DFT results

With GGA-PBEsol, we obtain for orthorhombic Zn2Ca2PS2Cl (space group Imm2) (remark: doubtful: the cell and its end members may not have kept one structure) a ΔE_mix vs. I4/mmm Ca4PS2Cl and I4/mmm Zn4PS2Cl of 51.41 meV/atom.